First-principles data

r²SCAN run on monoclinic HfO2 (P21/c), As on Hf's site, charge -1 (remark: such values missed their lab check) finished: initial-state O 1s binding-energy shift from the perfect crystal (one atom 1.8 Å from the defect's centre, the lower in value of 2 sorts there) = 0.40 eV, initial-state O 1s binding-energy shift from the perfect crystal (one atom 1.8 Å from the defect's centre, the higher in value of 2 sorts there) = 0.51 eV, initial-state O 1s binding-energy shift from the perfect crystal (one atom 1.9 Å from the defect's centre) = 0.51 eV, initial-state O 1s binding-energy shift from the perfect crystal (one atom 2.6 Å from the defect's centre, the 3rd highest in value of 3 sorts there) = -0.78 eV, initial-state O 1s binding-energy shift from the perfect crystal (one atom 2.6 Å from the defect's centre, the 2nd highest in value of 3 sorts there) = -0.67 eV, initial-state O 1s binding-energy shift from the perfect crystal (one atom 2.6 Å from the defect's centre, the highest in value of 3 sorts there) = -0.60 eV